Pd3Li2Na in R3m, no. 160; DFT (PBEsol); resistivity of a square wire of width 8 nm at 300 K: 12.1 μΩ-cm
Ir7Tc2C in P3m1, no. 156; r2SCAN meta-GGA; V/N: 13.3 Å3/atom
Bi3NaO4I2 in Amm2, no. 38; HSE06 hybrid DFT; E_f: -1.17 eV atom⁻¹
ZnZrGe in I4/mmm, no. 139; r2SCAN meta-GGA; line resistivity at 8 nm linewidth and 300 K (square cross-section, r2SCAN): 43.1 μΩ-cm
TlAu2Sb in P-6m2, no. 187; linear response in PBEsol; electron-phonon coupling constant: 0.55
LaCrC2 in Pnma; r2SCAN meta-GGA; mass density: 6.17 g/cc; E_coh per atom: 5.71 eV atom⁻¹; DOS at EF: 0.20 per eV per atom
LaRu2CP in Cmcm; isotropic Eliashberg theory in r2SCAN; isotropic Migdal–Eliashberg critical temperature: 0.0 K
LiCsCl2 in P4/nmm, no. 129; r2SCAN+rVV10; static k value: 6.6
β-lead(II) oxide in Pbcm, no. 57; DD-r2SCANH with spin-orbit coupling; calculated energy band gap: 3.44 eV; vs measured: band gap 2.7 eV (orthorhombic, indirect)
Zn3NbZr4 in Im-3m, no. 229; PBEsol, Reuss's bound at 300 K; PBEsol Reuss bulk modulus KR at 300 K: 115.5 GPa
ZrCu2Tl2Se4 in C2/m, no. 12, temperature: 300; r2SCAN meta-GGA; Γ_4ph/Γ_total of heat-carrying phonons at 300 K (r2SCAN, BTE): 19 %; phonon mean free path at which the normalized cumulative κL reaches 0.5 (BTE with r2SCAN, T = 300 K): 5.0 nm
β-diniobium carbide; r2SCAN meta-GGA; hyperbolic bandwidth: 0.00 eV; chroma C*: 4; CIE 1976 lightness (L*): 78; a*: -1; b*: 4; minimum plasma frequency over polarization directions: 2.99 eV
Mg3ZnO4 in Pm-3m; r2SCAN meta-GGA; V/N: 9.4 Å3/atom
niobium oxynitride in C2/m, no. 12; r2SCAN meta-GGA; electronic dielectric permittivity εel (r2SCAN meta-GGA): 7.99
Mg2CaLi3Ge3 in P-4m2, no. 115; r2SCAN meta-GGA; mass density: 3.19 g/cc; signed distance to the hull of all other phases (positive above): 37 meV per atom; E_coh per atom: 2.86 eV atom⁻¹; DOS at EF: 0.16 per eV per atom
AlGa2Mg2 in I4/mmm, no. 139; r2SCAN meta-GGA; fraction of incident solar radiation absorbed by a flat surface: 14 %; negative of the ratio of the real to the imaginary part of the permittivity at 250 nm: 4.89; reflectance (250 nm): 88 %; luminous transmittance in daylight (10 nm film): 10 %; reflectance difference between polarizations at 250 nm: 4 points
AgTiI5 in I-4; an independent-particle absorption spectrum (r2SCAN+rVV10, shifted to HSE06's gap); ε∞ (IPA): 6.23; polarization anisotropy of the absorption onset: 0.04 eV; calculated blueshift of the optical absorption onset from the electronic band gap: 0.32 eV
chromium hexafluoride in R-3, no. 148; r2SCAN+rVV10; E_f: -2.17 eV atom⁻¹
Ca2HfS4 in Pbam; r2SCAN+rVV10; E_f: -2.18 eV atom⁻¹
cubic perovskite thallium cadmium fluoride; r2SCAN meta-GGA; maximum eigenvalue of the hole effective-mass tensor: 1.07 m0; energy separation between the highest and second-highest valence bands at the VBM k-point: 0.00 eV; minimum interband spacing to the next-higher band over near-edge electron states: 3.19 eV; minimum VB1–VB2 splitting over states near the VBM: 0.00 eV; heavier-carrier mean m*: 1.07 m0; electron–hole mass asymmetry (larger mean mass divided by smaller): 1.76
Cr2AgLi3O8 in P-3, no. 147, ISPIN = 1; r2SCAN meta-GGA; mass density: 3.74 g/cc; E_coh per atom: 4.52 eV atom⁻¹
In3SeCl7 in P3m1; HSE06+D3; calculated direct gap Eg^dir: 3.82 eV; mass density: 3.92 g/cc; signed distance to the hull of all other phases (positive above): 25 meV per atom
MoSeS in P-6m2; a calculation of effective masses (r2SCAN on HSE06+D3's structure, without spin-orbit coupling) (remark: or more); largest principal value of the conduction-band effective mass tensor: 50 m0
SrCa2O2(O2) in I4/mmm; r2SCAN meta-GGA; mass density: 3.90 g/cc; E_coh per atom: 5.15 eV atom⁻¹
InLuPbS4 in Pnma, no. 62; r2SCAN meta-GGA; V/N: 23.0 Å3/atom
Co2ThB2C in I4/mmm, no. 139; r2SCAN meta-GGA; phonon-limited resistivity at 300 K along the most conductive direction (r2SCAN): 23.19 μΩ-cm; resistivity ratio of the least conductive to the most conductive direction at the r2SCAN level: 1.07; electrical resistivity due to phonon scattering at 77 K, calculated with Ziman's formula and the r2SCAN functional: 3.32 μΩ-cm; phonon-limited temperature coefficient of resistivity α (r2SCAN, 300 K): 0.41 % per K; τ_Drude (300 K, r2SCAN): 18.2 fs; Drude plasma frequency calculated with r2SCAN: 3.32 eV
CsCl-type HgCa in Pm-3m, no. 221; r2SCAN meta-GGA; fraction of incident solar radiation absorbed by a flat surface: 25 %; negative of the ratio of the real to the imaginary part of the permittivity at 555 nm: 1.49; reflectance (555 nm): 69 %; luminous transmittance in daylight (10 nm film): 54 %; reflectance difference between polarizations at 555 nm: 0 points; plasma frequency anisotropy ωp,mid/ωp,max along the principal axes: 1
BaP2O5F2 in C2, no. 5; r2SCAN meta-GGA; total magnetic moment per atom: 0.00 μ_B/atom
GaCsO2 in P-62c, no. 190; r2SCAN meta-GGA; calculated energy band gap: 2.94 eV
LiCr2SbO6 in R3; r2SCAN+U; E_f: -2.11 eV atom⁻¹
MgSiTe5 in I-4, no. 82; r2SCAN+rVV10; calculated direct gap Eg^dir: 1.49 eV
LuCuTe2 in R3m; HSE06 hybrid DFT; calculated direct gap Eg^dir: 2.01 eV